1. Fr2RbBiH3F3 (Fmm2): HSE12 (remark: doubtful: the cell and its end members may not have kept one structure) formation energy referenced to the Fm3̄m phases of Fr₂RbBiF₆ and Fr₂RbBiH₆ 6.977 meV atom⁻¹
2. Fr2RbBiH5F (I4mm): HSE06 (remark: doubtful: the cell and its end members may not have kept one structure) formation energy referenced to the Fm3̄m phases of Fr₂RbBiF₆ and Fr₂RbBiH₆ -15.96 meV atom⁻¹
3. BiF₄Fr₂H₂Rb (I4/mmm): HSE12 (remark: doubtful: the cell and its end members may not have kept one structure) formation energy referenced to the Fm3̄m phases of Fr₂RbBiF₆ and Fr₂RbBiH₆ 31.44 meV atom⁻¹